r²SCAN-L predicts that a neutral Ge-on-Rh antisite defect (Ge(Rh)) (site 3 of 3) in Sc6Rh5Ge [Immm, no. 71] (24-atom supercell) has a density of states N(E) averaged over approximately EF ± 0.4 eV of 0.553 states/eV per atom.
DFT-r2SCAN predicts that SrPd2Al [R-3m] has a density of states N(E) averaged over approximately EF ± 0.4 eV of 0.414 states/eV per atom.
MS0 gives PrPdGa [Pnma, no. 62] a density of states N(E) averaged over approximately EF ± 0.4 eV of 1.097 states/eV per atom, a spin polarisation of the electronic states near the Fermi level of 58.76 % and a largest local magnetic moment (spin contribution) of 2.103 μB.
DFT (LDA) predicts that Ca substituting for Y (15-fold site) in Y5Si3 [P63/mcm] (5% Ca) has a density of states N(E) averaged over approximately EF ± 0.4 eV of 0.674 states/eV per atom.
vdW-DF-cx gives Ag substituting for Mg in Mg2PdBi [P4/mmm] (1 in 16) a density of states N(E) averaged over approximately EF ± 0.4 eV of 0.339 states/eV per atom.
DFT-HSE06 gives an Au atom occupying a Cu lattice site (Au(Cu)) (next to 8 Cu) in beta1-Cu3Al (1 in every 24 substituted) a density of states N(E) averaged over approximately EF ± 0.4 eV of 0.228 states/eV per atom.
DFT-PBEsol predicts that La2Pt3NiAl4 [P-4m2, no. 115] has a density of states N(E) averaged over approximately EF ± 0.4 eV of 0.736 states/eV per atom.
BLYP gives MnAl [P4/mmm, no. 123] a density of states N(E) averaged over approximately EF ± 0.4 eV of 0.603 states/eV per atom, a spin polarisation of the electronic states near the Fermi level of -39.26 % and a largest local magnetic moment (spin contribution) of 2.210 μB. Experimentally, MnAl (τ, P4/mmm) has an ordered moment of 1.94 μB (for Mn).
DFT (LDA) predicts that Sn substituting for Ni (4-fold site) in CuNi5Se8 [F-43m] (20% Sn) has a density of states N(E) averaged over approximately EF ± 0.4 eV of 0.556 states/eV per atom.
r²SCAN+SOC predicts that a Mo atom occupying a Hf lattice site (Mo(Hf)) in HfTa2N [P4/nmm, no. 129] (1 in every 8 substituted) has a density of states N(E) averaged over approximately EF ± 0.4 eV of 0.667 states/eV per atom.
HISS predicts that a Sc atom occupying a U lattice site (Sc(U)) in UAl2 [Fd-3m, no. 227] (1 in every 8 substituted) (remark: doubtful: the cells may be in different spin or electronic states, so their differences needn't come from the stated change) has a density of states N(E) averaged over approximately EF ± 0.4 eV of 0.463 states/eV per atom, a spin polarisation of the electronic states near the Fermi level of 9.82 %, a total spin magnetic moment of the cell of 19.22 μB and a largest local magnetic moment (spin contribution) of 2.664 μB.
DFT-HSE06 predicts that a Tl atom occupying a Hg lattice site (Tl(Hg)) in Cu2HgGeSe2Te2 [C2, no. 5] (1 in every 4 substituted) has a density of states N(E) averaged over approximately EF ± 0.4 eV of 0.069 states/eV per atom.
r²SCAN+rVV10 predicts that a neutral Ta-on-vanadium antisite defect (Ta(V)) in Ta2VFe3 [R-3m, no. 166] (24-atom supercell) (remark: doubtful) has a density of states N(E) averaged over approximately EF ± 0.4 eV of 0.816 states/eV per atom, a spin polarisation of the electronic states near the Fermi level of 13.01 %, a total spin magnetic moment of the cell of 21.89 μB and a largest local magnetic moment (spin contribution) of 2.248 μB.
vdW-DF-cx gives a Cd atom occupying a Sc lattice site (Cd(Sc)) in ScZrRuGa [P4mm, no. 99] (1 in every 8 substituted) a density of states N(E) averaged over approximately EF ± 0.4 eV of 0.421 states/eV per atom.
vdW-DF predicts that PtTiNb2S8 [P3m1, no. 156] has a density of states N(E) averaged over approximately EF ± 0.4 eV of 0.377 states/eV per atom.
HSE06+D3(BJ) gives a Sc atom occupying a Nb lattice site (Sc(Nb)) in 1T-NbSe2 (x_Sc = 25%) a density of states N(E) averaged over approximately EF ± 0.4 eV of 0.305 states/eV per atom.
optB88-vdW predicts that NbTi3O8 [Cm] has a density of states N(E) averaged over approximately EF ± 0.4 eV of 0.583 states/eV per atom.
DFT (LDA) gives a Zn atom occupying a Ga lattice site (Zn(Ga)) in Ca5Ga2Al [Fmmm, no. 69] (1 in every 8 substituted) a density of states N(E) averaged over approximately EF ± 0.4 eV of 0.878 states/eV per atom.
MN15-L predicts that Al substituting for Mg (next to 12 Mg) in Mg14CuBi [P-6m2] (7.14% Al) has a density of states N(E) averaged over approximately EF ± 0.4 eV of 0.361 states/eV per atom.
DFT (LDA) predicts that a Rh atom occupying a Co lattice site (Rh(Co)) in TaCo3 [P6_3/mmc, no. 194] (1 in every 18 substituted) has a density of states N(E) averaged over approximately EF ± 0.4 eV of 1.162 states/eV per atom.
HSE06+D3(BJ) gives ordered SnSSe0.75Te0.25 [Pm, no. 6] a density of states N(E) averaged over approximately EF ± 0.4 eV of 0.042 states/eV per atom.
BEEF-vdW predicts that V2Co3NiSi6 [R3m] has a density of states N(E) averaged over approximately EF ± 0.4 eV of 0.445 states/eV per atom.
DFT-r2SCAN gives BaPtPdAl2 [Cmme, no. 67] a density of states N(E) averaged over approximately EF ± 0.4 eV of 0.550 states/eV per atom.
OFR2 gives Zr6C3N2 [C2/m] a density of states N(E) averaged over approximately EF ± 0.4 eV of 0.311 states/eV per atom.